Computed values

DFT-HSE06 predicts that Si incorporated on the Cd sublattice in ordered Mg0.75Cd0.25Te (space group P-43m) (an ordered alloy) has a distance from the Si atom to its nearest neighbour, Te (charge +2) of 2.54 Å, a displacement of the Si atom from the lattice site (charge +2) of 0.02 Å, a distance from the Si atom to its nearest neighbour, Te (charge +1) of 2.69 Å, a displacement of the Si atom from the lattice site (charge +1) of 0.01 Å, a distance from the Si atom to its nearest neighbour, Te (charge -1) of 2.78 Å and a displacement of the Si atom from the lattice site (charge -1) of 1.47 Å.